First-principles data

At the hybrid DFT (HSE06) level, monoclinic Sc5O5N in C2/m shows a calculated VBM–CBM gap of 0.00 eV. At the DFT (r2SCAN) level, orthorhombic Lu3Cu3Ga8 in Immm shows a calculated VBM–CBM gap of 0.00 eV. At the DFT (r2SCAN) level, tetragonal CaYMg30O32 in P4/mmm shows a calculated VBM–CBM gap of 0.00 eV. According to hybrid DFT (HSE06), monoclinic C15H10F5NO in Cc has a calculated VBM–CBM gap of 4.63 eV. According to hybrid DFT (HSE06), monoclinic Ce2Th2Te7 in Cm has a calculated VBM–CBM gap of 0.07 eV. According to hybrid DFT (HSE06), tetragonal CrPaSi2O8 in I-4m2 has a calculated VBM–CBM gap of 3.02 eV. At the hybrid DFT (HSE06) level, orthorhombic CeYTe3 in Cmcm shows a calculated VBM–CBM gap of 0.53 eV. According to hybrid DFT (HSE06), monoclinic KLiCuBr3 in C2/m has a calculated VBM–CBM gap of 3.49 eV. At the hybrid DFT (HSE06) level, monoclinic GdNpCl6 in C2 shows a calculated VBM–CBM gap of 3.65 eV. At the hybrid DFT (HSE06) level, orthorhombic ordered Sr0.5Ca3.5Mn3FeO12 in Amm2 shows a calculated VBM–CBM gap of 0.00 eV. According to r²SCAN+rVV10, triclinic C16H32N6NiO14 in P-1 has a calculated VBM–CBM gap of 3.01 eV. According to hybrid DFT (HSE06), C6H10Cl2N2 in P-1 has a calculated VBM–CBM gap of 4.09 eV. At the DFT (r2SCAN) level, Ca4Au3Bi in I4/mmm shows a calculated VBM–CBM gap of 0.00 eV. At the hybrid DFT (HSE06) level, AgPu(PO4)2 in P-1 shows a calculated VBM–CBM gap of 2.30 eV. According to hybrid DFT (HSE06), Cs2TlSb2Cl9 in P-3m1 has a calculated VBM–CBM gap of 2.90 eV. At the GW (G₀W₀@r²SCAN) level, AgAl3As2Se2 in P-4m2 shows a calculated VBM–CBM gap of 2.42 eV. According to hybrid DFT (HSE06), monoclinic Bi2O2(AsO4) in P21/c has a calculated VBM–CBM gap of 0.00 eV. At the hybrid DFT (HSE06) level, rhombohedral SrSn2Sb2 in R-3m shows a calculated VBM–CBM gap of 0.00 eV. According to DFT (r2SCAN), cubic Ru2GaGe in Fm-3m has a calculated VBM–CBM gap of 0.00 eV. According to hybrid DFT (HSE06), monoclinic CaPuO2Br in P21/m has a calculated VBM–CBM gap of 2.57 eV. At the hybrid DFT (HSE06) level, rhombohedral RbFe(CO3)2 in R-3 shows a calculated VBM–CBM gap of 3.54 eV. At the DFT (r2SCAN) level, Na4Tb3ScS8 in R-3m (remark: 4f levels left out) shows a calculated VBM–CBM gap of 2.37 eV. At the hybrid DFT (HSE06) level, orthorhombic Nd3N2SeBr in Pnma (remark: 4f levels left out) shows a calculated VBM–CBM gap of 1.84 eV. According to hybrid DFT (HSE06), orthorhombic Na2PH in Cmcm has a calculated VBM–CBM gap of 2.20 eV.